At the optB88-vdW//rev-vdW-DF2 level, CHCHCHC* -> CHCHCH* + C* at the Si-terminated tetragonal MoSi<sub>2</sub> (112) surface (remark: the same calculation in rev-vdW-DF2 missed its lab check) shows an activation energy from the adsorbed reactant of 1.92 eV. According to optB88-vdW//rev-vdW-DF2, CH<sub>2</sub>C(C)CCHCHC* → CCHCHC* + CH<sub>2</sub>CC* on Ru(0001) (remark: the same calculation in rev-vdW-DF2 missed its lab check) has an activation energy from the adsorbed reactant of 0.71 eV. According to r2SCAN+rVV10//rev-vdW-DF2, the reaction SiCl2CH3* → SiClCH3* + Cl* on Si-terminated NiSi2(111) (remark: the same calculation in rev-vdW-DF2 missed its lab check) has an activation energy from the adsorbed reactant of 1.01 eV. At the RPBE//rev-vdW-DF2 level, the reaction MoO(NH2)* → Mo(NH2)* + O* on Mo/N-terminated β-Mo2N(001) shows an activation energy from the adsorbed reactant of 1.79 eV. At the optB88-vdW//rev-vdW-DF2 level, CH<sub>2</sub>C(O)CHC(CH<sub>2</sub>)O(ads) → CH<sub>2</sub>CCHC(CH<sub>2</sub>)O(ads) + O(ads) on the Mo(111) surface (remark: the same calculation in rev-vdW-DF2 missed its lab check) shows an activation energy from the adsorbed reactant of 0.75 eV. At the r2SCAN+rVV10//rev-vdW-DF2 level, the reaction AlH(Me-amd)* → Al(Me-amd)* + H* on Ir(111) (Me-amd: N,N'-dimethylacetamidinate) (remark: the same calculation in rev-vdW-DF2 missed its lab check; a bond is so stretched that an adsorbate may be little more than its pieces) shows an activation energy from the adsorbed reactant of 0.22 eV. According to optB88-vdW//rev-vdW-DF2, the reaction SiI2N(C(CH3)(NCH3))(CH3)* → SiIN(C(CH3)(NCH3))(CH3)* + I* on Si-terminated MnP-type RhSi(011) (axes b < a < c) (remark: the same calculation in rev-vdW-DF2 missed its lab check; the saddle has no imaginary mode on a rigid slab) has an activation energy from the adsorbed reactant of 0.00 eV. According to r2SCAN+rVV10//rev-vdW-DF2, the dissociation of adsorbed SiF<sub>2</sub>I into adsorbed SiFI and F on Si/Ti-terminated C54 TiSi<sub>2</sub>(131) (a < b < c setting) (remark: the same calculation in rev-vdW-DF2 missed its lab check) has an activation energy from the adsorbed reactant of 0.54 eV. At the optB88-vdW//rev-vdW-DF2 level, the elementary step *PF → *F + *P on Rh(111) (remark: the same calculation in rev-vdW-DF2 missed its lab check) shows an activation energy from the adsorbed reactant of 0.91 eV. At the r2SCAN+rVV10//rev-vdW-DF2 level, the reaction chain-C6* → CCCC* + C2* on Ru/Si-terminated CsCl-type RuSi(110) (chain-C6: a chain of bare carbon atoms) (remark: the same calculation in rev-vdW-DF2 missed its lab check; the surface itself rearranges; a much lower path may exist) shows an activation energy from the adsorbed reactant of 1.87 eV. At the r2SCAN+rVV10//rev-vdW-DF2 level, the splitting of surface-bound Ta(CH<sub>3</sub>)<sub>2</sub>(NH<sub>2</sub>)Cl<sub>2</sub> into surface-bound Ta(CH<sub>3</sub>)(NH<sub>2</sub>)Cl<sub>2</sub> and CH<sub>3</sub> on the nitrogen-terminated (10-11) face of the epsilon phase of TaN (remark: the same calculation in rev-vdW-DF2 missed its lab check) shows an activation energy from the adsorbed reactant of 0.38 eV. At the RPBE//rev-vdW-DF2 level, the reaction C2H6* → 2 CH3* on Ni-terminated δ-Ni2Si(100) (axes b < a < c) shows an activation energy from the adsorbed reactant of 2.11 eV and an E<sub>a</sub>,app (from the gas-phase reactant) of 2.19 eV. According to r2SCAN+rVV10//rev-vdW-DF2, the reaction HMe-amd* → Me-amd* + H* on Cu(111) (HMe-amd: N,N'-dimethylacetamidine, Me-amd: N,N'-dimethylacetamidinate) (remark: the same calculation in rev-vdW-DF2 missed its lab check) has an activation energy from the adsorbed reactant of 0.73 eV and an E<sub>a</sub>,app (from the gas-phase reactant) of -0.52 eV. According to optB88-vdW//rev-vdW-DF2, the reaction Co(CH<sub>3</sub>C(O)CHC(CH<sub>2</sub>)O)* → Co* + CH<sub>3</sub>C(O)CHC(CH<sub>2</sub>)O* on Co/Si-terminated CoSi(100) (remark: the same calculation in rev-vdW-DF2 missed its lab check; DFT didn't follow the whole path) has an activation energy from the adsorbed reactant of 1.21 eV. According to RPBE//rev-vdW-DF2, the dissociation step N<sub>2</sub>* → 2N* on the Si-terminated t-WSi<sub>2</sub>(112) surface (remark: the surface itself rearranges) has an activation energy from the adsorbed reactant of 1.62 eV and an E<sub>a</sub>,app (from the gas-phase reactant) of 1.68 eV. According to RPBE//rev-vdW-DF2, dissociation of adsorbed SiFI3 into SiFI2* and I* on Si-terminated CoSi2(111) (remark: the reactant is unbound in this method, so this means little) has an activation energy from the adsorbed reactant of 0.56 eV. According to rev-vdW-DF2, WO<sub>2</sub>F<sub>2</sub>(ads) → WOF<sub>2</sub>(ads) + O(ads) on the W(110) surface (remark: this method missed its lab check) has an activation energy from the adsorbed reactant of 0.27 eV and an E<sub>a</sub>,app (from the gas-phase reactant) of -3.48 eV. At the RPBE//rev-vdW-DF2 level, scission of surface-bound CH<sub>3</sub>C(C)CH into surface-bound CH<sub>3</sub>CCH and a carbon adatom on the Al/Co termination of CoAl(110) shows an activation energy from the adsorbed reactant of 0.80 eV. At the rev-vdW-DF2 level, scission of surface-bound CCCC into surface-bound CCC and a carbon adatom on the Al/Rh termination of RhAl(110) (remark: this method missed its lab check) shows an activation energy from the adsorbed reactant of 2.33 eV. At the r2SCAN+rVV10//rev-vdW-DF2 level, the reaction CH3CHCH* → CH3CHC* + H* on Al-terminated Al3Ti(110) (remark: the same calculation in rev-vdW-DF2 missed its lab check) shows an activation energy from the adsorbed reactant of 0.46 eV. According to optB88-vdW//rev-vdW-DF2, scission of surface-bound CHC into surface-bound CH and a carbon adatom on the Al/Ni termination of NiAl(110) (remark: the same calculation in rev-vdW-DF2 missed its lab check; the saddle has no imaginary mode on a rigid slab) has an activation energy from the adsorbed reactant of 1.44 eV. According to r2SCAN+rVV10//rev-vdW-DF2, the reaction Ti(N(CH3)2)2(NH2)Cl2* → Ti(N(CH3)2)2(NH2)Cl* + Cl* on N/Ti-terminated TiN(100) (remark: the same calculation in rev-vdW-DF2 missed its lab check) has an activation energy from the adsorbed reactant of 0.64 eV. At the r2SCAN+rVV10//rev-vdW-DF2 level, the reaction Ta((CH3)3CN)(N(CH3)2)2* → Ta(N(CH3)2)2* + (CH3)3CN* on Si-terminated TaSi2(10-12) (remark: the same calculation in rev-vdW-DF2 missed its lab check) shows an activation energy from the adsorbed reactant of 1.58 eV.